Computed values

| Formula | Space group | Theory | Shear modulus [GPa] | Young's modulus [GPa] |
|---|---|---|---|---|
| Cu1 Ge1 Y2 | Amm2 | r2SCAN meta-GGA | 50 | 123 |
| Hg5 S1 Se4 | R3m | r2SCAN meta-GGA | 14 | 38 |
| Hf5 Sb2 Zn1 | I4/mcm | r2SCAN meta-GGA | 65 | 167 |
| Ge3 La1 Os1 | I4mm | r2SCAN meta-GGA | 55 | 141 |
| Ca1 F6 Mg2 | P-31m | r2SCAN meta-GGA | 40 | 103 |
| As1 Cu1 Si1 Ti1 | P4/nmm | r2SCAN meta-GGA | 77 | 194 |
| B4 Nb3 | Immm | r2SCAN meta-GGA | 215 | 514 |
| Mo1 Pt2 Si3 | Pmc21 | r2SCAN meta-GGA | 104 | 267 |
| Cd1 Cu2 Se2 Si1 Te2 | C2 | r2SCAN meta-GGA | 25 | 65 |
| strontium magnesium fluoride (SrMgF4) | Cmc21 | r2SCAN meta-GGA | 36 | 92 |
| GaCr(BO3)2 | R-3 | r2SCAN+U | 122 | 308 |
| Ba3Mo2O7 | I4/mmm | DFT (PBEsol) | 65 | 170 |